First-principles data

When Y₄N₃ (space group Pm3̄m) is calculated with DFT-r2SCAN, the imaginary part of the interband dielectric function at 0.5 eV is 18, the imaginary part of the interband dielectric function at 0.75 eV is 22, the imaginary part of the interband dielectric function at 1 eV is 16, the imaginary part of the interband dielectric function at 1.25 eV is 6.8, the imaginary part of the interband dielectric function at 1.5 eV is 6.5 and the imaginary part of the interband dielectric function at 2 eV is 6.9.
When AgMg₂Sc (space group I4/mmm) is calculated with DFT-r2SCAN, the imaginary part of the interband dielectric function at 3 eV is 9.4 and the imaginary part of the interband dielectric function at 5 eV is 5.9.
We ran r2SCAN+rVV10 on SnGeAsP (space group P3m1) and found that its imaginary part of the interband dielectric function at 0.5 eV is 0.00, its imaginary part of the interband dielectric function at 0.75 eV is 0.39, its imaginary part of the interband dielectric function at 1 eV is 5.5, its imaginary part of the interband dielectric function at 1.25 eV is 21, its imaginary part of the interband dielectric function at 1.5 eV is 19 and its imaginary part of the interband dielectric function at 2 eV is 21.
We ran r2SCAN+rVV10 on Cs2CaInSb2 (space group Ibam) and found that its imaginary part of the interband dielectric function at 0.5 eV is 0.17, its imaginary part of the interband dielectric function at 0.75 eV is 0.45, its imaginary part of the interband dielectric function at 1 eV is 3.9, its imaginary part of the interband dielectric function at 1.25 eV is 9.0, its imaginary part of the interband dielectric function at 1.5 eV is 4.3 and its imaginary part of the interband dielectric function at 2 eV is 7.7.
We ran DFT-r2SCAN on Cu₃Rh₂Sc₄ (space group C2/m) and found that its imaginary part of the interband dielectric function at 0.5 eV is 91, its imaginary part of the interband dielectric function at 0.75 eV is 57, its imaginary part of the interband dielectric function at 1 eV is 40, its imaginary part of the interband dielectric function at 1.25 eV is 28, its imaginary part of the interband dielectric function at 1.5 eV is 20 and its imaginary part of the interband dielectric function at 2 eV is 12.
When Ti2MoRu (space group P4/mmm) is calculated with DFT-r2SCAN, the imaginary part of the interband dielectric function at 0.5 eV is 71, the imaginary part of the interband dielectric function at 0.75 eV is 47, the imaginary part of the interband dielectric function at 1 eV is 23, the imaginary part of the interband dielectric function at 1.25 eV is 18, the imaginary part of the interband dielectric function at 1.5 eV is 15 and the imaginary part of the interband dielectric function at 2 eV is 29.
When Bi₂AuBa₄ (space group R3̄m) is calculated with r2SCAN+rVV10, the imaginary part of the interband dielectric function at 0.5 eV is 12, the imaginary part of the interband dielectric function at 0.75 eV is 9.4, the imaginary part of the interband dielectric function at 1 eV is 5.3, the imaginary part of the interband dielectric function at 1.25 eV is 3.6, the imaginary part of the interband dielectric function at 1.5 eV is 4.4 and the imaginary part of the interband dielectric function at 2 eV is 6.8.
When Bi₄Mg₂CaSr (space group I4mm) is calculated with r2SCAN+rVV10, the imaginary part of the interband dielectric function at 3 eV is 19 and the imaginary part of the interband dielectric function at 5 eV is 7.6.
We ran DFT-r2SCAN on Ca2RhP (space group Amm2) and found that its imaginary part of the interband dielectric function at 0.5 eV is 10, its imaginary part of the interband dielectric function at 0.75 eV is 5.9, its imaginary part of the interband dielectric function at 1 eV is 6.2, its imaginary part of the interband dielectric function at 1.25 eV is 10, its imaginary part of the interband dielectric function at 1.5 eV is 12 and its imaginary part of the interband dielectric function at 2 eV is 15.
We ran DFT-r2SCAN on AlInZr₄C₂ (space group P6̄m2) and found that its imaginary part of the interband dielectric function at 3 eV is 13 and its imaginary part of the interband dielectric function at 5 eV is 11.
We ran DFT-r2SCAN on Tc₄LuGe₂ (space group Cmmm) and found that its imaginary part of the interband dielectric function at 3 eV is 33 and its imaginary part of the interband dielectric function at 5 eV is 12.
We ran r2SCAN+rVV10 on BiLaCa (space group I4/mmm) and found that its imaginary part of the interband dielectric function at 3 eV is 12 and its imaginary part of the interband dielectric function at 5 eV is 8.7.
We ran DFT-r2SCAN on Nb8Pt (space group I4/mmm) and found that its imaginary part of the interband dielectric function at 3 eV is 17 and its imaginary part of the interband dielectric function at 5 eV is 16.
We ran DFT-r2SCAN on Zn₁₀Cu₂Zr (space group Fmmm) and found that its imaginary part of the interband dielectric function at 0.5 eV is 72, its imaginary part of the interband dielectric function at 0.75 eV is 59, its imaginary part of the interband dielectric function at 1 eV is 44, its imaginary part of the interband dielectric function at 1.25 eV is 32, its imaginary part of the interband dielectric function at 1.5 eV is 24 and its imaginary part of the interband dielectric function at 2 eV is 17.
We ran DFT-r2SCAN on GaZnAgCu (space group F4̄3m) and found that its imaginary part of the interband dielectric function at 0.5 eV is 29, its imaginary part of the interband dielectric function at 0.75 eV is 11, its imaginary part of the interband dielectric function at 1 eV is 5.7, its imaginary part of the interband dielectric function at 1.25 eV is 10, its imaginary part of the interband dielectric function at 1.5 eV is 30 and its imaginary part of the interband dielectric function at 2 eV is 25.
When Y₄SiTe₂Se (space group P2/m) is calculated with r2SCAN+rVV10, the imaginary part of the interband dielectric function at 0.5 eV is 16, the imaginary part of the interband dielectric function at 0.75 eV is 6.2, the imaginary part of the interband dielectric function at 1 eV is 4.2, the imaginary part of the interband dielectric function at 1.25 eV is 7.1, the imaginary part of the interband dielectric function at 1.5 eV is 6.8 and the imaginary part of the interband dielectric function at 2 eV is 7.9.